Calculated properties

NiHf5Sb3 (No. 193) by PET-OMat corrected by r2SCAN => volumetric latent heat ρL_f (with ρ of the cold crystal) 1.99 kJ/cm³